Within hybrid DFT (HSE06), yttrium substituting for titanium (Y_Ti) in anatase titanium dioxide in I4₁/amd, no. 141 (net spin 2 μB at charge +1 and 1 μB at charge 0) (remark: the same atoms are lower as another defect; from an extrapolated curve; such values missed their lab check) is found to have an E_rel (q = +1, from the q = 0 geometry) of 1.31 eV and a S (q = +1, from the q = 0 geometry) of 33. An In atom (bonded to 5 O; to 6 O without the defect; 2.04 Å from the defect) at an O vacancy (charge +2; the missing O was bonded to 3 In; nearest metals In at 2.0 Å, In at 2.0 Å, In at 2.2 Å, In at 3.4 Å and In at 3.4 Å) in amorphous oxide of In and Zn in the atomic ratio 2:1 was studied in HSE06 on r2SCAN geometries (remark: such values missed their lab check, which had only other elements; a learned potential made the glass), where its ¹¹⁵In quadrupolar coupling constant C_Q equals -123 MHz. Within DFT (r2SCAN), GaSb (F-43m) with Se on 1.56% of the Sb sites (2.7×10²⁰ cm⁻³) (periodic array of neutral dopants, at the undoped r2SCAN+rVV10 lattice, no spin-orbit coupling) (remark: not checked against measurements; the sampled k-points may miss some valleys) is found to have an electron Fermi energy referenced to the conduction band edge of 0.614 eV. A Ga atom (bonded to 5 O at 1.84 to 2.19 Å) in non-crystalline In–Ga–Zn oxide with [In]:[Ga]:[Zn] = 3:2:1 (defect-free, quenched sample 6) was studied in LAK on r2SCAN geometries (remark: such values missed their lab check; a learned potential made the glass), where its ⁷¹Ga C_Q equals -24.3 MHz. A metal with a share of the trapped electrons at an O vacancy (charge 0) in a-InGaZnO₄ at a low density of 5.53 g/cm³ was studied in HSE06 on r2SCAN geometries (remark: such values missed their lab check, which had only other elements; a learned potential made the glass; some sites may ionize in a larger cell; some sites include a lasting rearrangement of the glass), where its 26-site mean of the magnitude of C_Q = eQV_zz/h for In-115 where the atom in question is In equals 285 MHz, its unsigned quadrupolar coupling C_Q of the ¹¹⁵In nucleus, lowest value among 26 sites where the species is In equals 101 MHz, its maximum magnitude of the ¹¹⁵In quadrupolar coupling constant C_Q over 26 In sites equals 459 MHz and its 1σ dispersion in the magnitude of C_Q (e²qQ/h) for ¹¹⁵In over 26 indium sites equals 89 MHz. Within DD-r2SCAN, a fluorine–gallium defect pair (F_O–Ga_Zr) in baddeleyite (zirconia) (in its lowest form at each charge) (remark: not checked against measurements) is found to have a lowest principal value of the force dipole tensor at defect charge q = 0 (positive when it dilates the crystal) of -8.0 eV, an intermediate principal elastic dipole component, charge 0 (sign convention: positive = expansive) of -2.8 eV and a largest principal value of the elastic dipole tensor in charge state 0 (positive for lattice expansion) of 2.0 eV. one O atom on free-standing monolayer 1H-WSe₂ lacking two Se atoms, one from each face and as near each other as possible (at the transition state for passing through) was studied in HSE06-D3(BJ) on r2SCAN+rVV10 geometries (remark: bonds of the sheet break open), where its total spin magnetic moment equals 2 Bohr magnetons, its size of the largest atomic magnetic moment antiparallel to the main moment, integrated over its PAW sphere equals 0.10 Bohr magnetons, its maximum atomic magnetic moment, absolute value integrated over the PAW sphere equals 0.58 Bohr magnetons and its calculated electronic bandgap at the Gamma point (periodic sheet, 79 atoms) equals 1.12 eV. A phosphorus antisite on the indium site (P_In) in indium phosphide (charge +1, spin 1/2, about C3v symmetry, nucleus: In with 4 P at 2.54 to 2.65 Å, 4.8 Å from the atom with the most spin, mean of 6 alike) was studied in DD-PBE0 on HSE06 geometries (remark: its structure isn't quite that of the measured centre), where its Voronoi atomic spin population ρ equals 0.001 electrons. Within transition-state theory with Eckart tunneling on CCSD(T)//ωB97X-D3(BJ), the protolysis reaction Ga(CH₃)₃(g) + CH₃CH(CH₃)OH(g) → Ga(CH₃CH(CH₃)O)(CH₃)₂(g) + CH₄(g) (remark: the same calculation in ωB97M-V missed its lab check on rates; its basis overbinds saddles with such heavy atoms, so the barrier is probably too low) is found to have a base-10 logarithm of the limiting high-pressure rate constant k_∞ in cm³ molecule⁻¹ s⁻¹ at 100 °C of -19.1, a base-10 logarithm of the limiting high-pressure rate constant k_∞ in cm³ molecule⁻¹ s⁻¹ at 200 °C of -18.4, a base-10 logarithm of the limiting high-pressure rate constant k_∞ in cm³ molecule⁻¹ s⁻¹ at 300 °C of -17.8 and a base-10 logarithm of the limiting high-pressure rate constant k_∞ in cm³ molecule⁻¹ s⁻¹ at 400 °C of -17.4. Within harmonic transition-state theory on RPBE//rev-vdW-DF2, the reaction Ru(C6H6)(tmm)* → Ru(cyclo[CCHCHCHCHCH])(tmm)* + H* on Ru(0001) precovered with 7.5 CO per nm² (1.59 nm² cell, tmm: trimethylenemethane) (remark: may be too fast, as any rise to the separated fragments isn't counted; the reactant is unbound in this method, so this means little) is found to have a log10 of the forward rate coefficient in s⁻¹ at 200 °C of 7.0, a log10 of the forward rate coefficient in s⁻¹ at 300 °C of 8.0 and a log10 of the forward rate coefficient in s⁻¹ at 400 °C of 8.8. Within transition-state theory on r2SCAN+rVV10, the reaction Al(CH3)3(g) → Al(CH3)2* + CH3* (dissociative adsorption; Al(CH3)2 goes to the Sb atom and CH3 to the Ga atom) at two bonded surface atoms (bare Ga and bare Sb) on clean (110) surface of GaSb (1.58 nm² cell) (remark: this method missed its lab check on barriers) is found to have a log10 r (r in s⁻¹ per free site), from the gas phase at 1 Torr and 400 °C of 4.1, a log10 r (r in s⁻¹ per free site), from the gas phase at 1 Torr and 550 °C of 3.3, a log10 r (r in s⁻¹ per free site), from the gas phase at 1 Torr and 700 °C of 2.8, a log10 k_ads→TS (k in s⁻¹) at 400 °C of 11.4, a log10 k_ads→TS (k in s⁻¹) at 550 °C of 11.6 and a log10 k_ads→TS (k in s⁻¹) at 700 °C of 11.8. The band of the antisymmetric deformation of CH3 bonded to Al and Mo (mixed with the antisymmetric deformation of CH3 bonded to Al; the higher in wavenumber of 2 such; one mode per cell) at the reacting site after the step AlMe3 → AlMe2* + Me* on pristine Mo(110) (1.1 nm² cell) was studied in r2SCAN+rVV10 (remark: the product may have lower forms), where its contrib. of named motion to band equals 50 %. Within ωB97X-D3(BJ), the first-order saddle point on the gas-phase ligand-exchange pathway from WO₂Cl₂ + In(CH₃)₃ to WO₂(CH₃)Cl + In(CH₃)₂Cl (singlet path) is found to have a r_W–Cl (breaking bond) of 2.26 Å, a Mayer bond index of the breaking W···Cl bond of 1.13, a r_In–C (breaking bond) of 2.20 Å, a Mayer bond index of the breaking In···C bond of 0.87, a r_W–C (forming bond) of 3.12 Å and a Mayer bond order of the developing tungsten–carbon bond of 0.19. interstitial O atom in the vicinity of the a-Al₂O₃/a-InGaZnO₄ interface (4.1 Å into the amorphous InGaZnO4 from interface 2, bonded to 1 Ga + 1 O + 1 Zn at charge 0, bonded to 1 Al + 2 In + 1 Zn at charge -2, Fermi level at the VBM of amorphous InGaZnO4, against O2 molecules) was studied in HISS (remark: one site in one model; not checked against measurements), where its E^f (q = 0) equals 1.10 eV. Sulfur substituting for oxygen (S_O) in rutile tin dioxide in P4₂/mnm, no. 136 (net spin 1 μB at charge +5 and 0 μB at charge +4) was studied in hybrid DFT (HSE06) (remark: one charge is never the lowest (negative U); the same atoms are lower as another defect; it has rearranged away from the named sites; an unsure charge correction; from an extrapolated curve; such barriers missed their lab check, and real ones can be far lower), where its classical e⁻ capture barrier (CCD curve crossing, q_initial = +5) equals 0.10 eV. Within r2SCAN-D4/SMD//B3LYP-D4, Ge-H bond breaking of GeH(SiH₃)₂-H, modeling SiGe, by water with the help of NH₃ in aqueous medium (3 further explicit waters, etchant at 1 mol/L, direct path with no adduct) (remark: this method missed its lab check; the change with temperature is unreliable; ωB97M-V's barriers for Ge and SiGe are far above those from measured etch rates) is found to have a log10 of the Eyring rate constant per bond (s⁻¹) at 80 °C and 1 M etchant of -7.3. Within DFT-PBEsol, Y/1T-SnS₂ monolayer (single adatom) (remark: the same calculation in r2SCAN+rVV10 missed its lab check on barriers) is found to have a lowest-barrier direction's hop activation energy of 1.033 eV. Within PBE0-D3(BJ)/SMD//B3LYP-D4, the aqueous cleavage of the Si-C bond of SiF3-C≡CH (a cluster model of a low-k film, as made or after a plasma) by water (3 further explicit waters, in pure water, associative path) (remark: this method missed its lab check) is found to have a ΔG‡(25 °C, largest rise from reactants or any earlier minimum) of 73.3 kJ mol⁻¹ and a log10 of the pseudo-first-order Eyring rate constant per bond in s⁻¹ at 25 °C in pure water of 0.0. Within LAK on r2SCAN geometries, an H atom (neighbours Ga at 1.58 Å (which has 4 O); nearest O at 2.46 and 2.54 Å) at an O vacancy holding one H (charge 0; as H on metal; the missing O was bonded to 3 Ga; nearest metals Ga at 1.8 Å, Ga at 2.1 Å, Ga at 2.1 Å, In at 3.2 Å and Ga at 3.4 Å) in amorphous In-Ga oxide (In:Ga = 1:5) (remark: a learned potential made the glass; it may ionize in a larger cell; this form is never the stable one in HSE06) is found to have a s contribution to the local spin moment in the PAW sphere of 0.019 electrons. The reaction HF(g) → F(surface) + 1/2 H2(g) on initially unpassivated silver (100) surface with fluorine adsorbed to an areal density of 9.0 atoms/nm² (1.33 nm² cell) was studied in rev-vdW-DF2//r2SCAN+rVV10 (remark: r2SCAN+rVV10 missed its lab check), where its average reaction energy from zero to this coverage equals 0.27 eV. Within PBEsol on HSE06 geometries, a calcium–chlorine defect pair (Ca_Al–Cl_O) in corundum (alumina) (charge +2, spin 1, about C1 symmetry, nucleus: O with 4 Al at 1.87 to 2.24 Å and 1 O at 2.11 Å, with the most spin) is found to have an isotropic ¹⁷O hyperfine constant A_iso of -18.3 MHz, an anisotropic part b of the ¹⁷O hyperfine interaction (A∥ = a_iso + 2b) of -36.4 MHz, an eQV_zz/h at the ¹⁷O nucleus of -6.95 MHz and a Voronoi atomic spin population ρ of 0.453 electrons. Within PBEsol on r2SCAN geometries, a recoiling Sb atom in Sb2Te3 (tetradymite structure, bonded to 6 Te, 140-atom cell at 0 K, at r2SCAN+rVV10's lattice, kicked along [-1 0.39 0.61 0.14], 19° from pointing at a bonded neighbour, on a line that passes 1.0 Å from the Te atom 2.8 Å ahead, one trajectory after a recoil of 20.6 eV) (remark: not checked against measurements) is found to have a trajectory's peak potential energy above that of the defect-free crystal of 13.04 eV. the dissociation of an isolated CrF₅ molecule into CrF₄ and F⁻ upon capture of a free electron was studied in CCSD(T)//ωB97X-D3(BJ) (remark: not checked against measurements; some of this molecule's thresholds have a large triples correction), where its thermochemical threshold at 0 K equals -1.99 eV. Within HSE06 ΔSCF on r2SCAN+rVV10 geometries, a C atom (in a molecule with no bond to the surface; bonded to H, 2 C and Ir; C-C 1.43 Å, C-Ir 2.27 Å; one of 4 alike) of intact adsorbed (1,5-cyclooctadiene)(ethylcyclopentadienyl)iridium on α-cristobalite SiO₂(101) surface with 4.9 single silanol groups per nm² (coverage 0.61 per nm²) (remark: not checked against measurements) is found to have a core-level C 1s binding-energy shift (relative to C bonded to H, 2 C and Ir in gaseous Ir(EtCp)(cod), a mean over 4 such atoms) of 0.15 eV.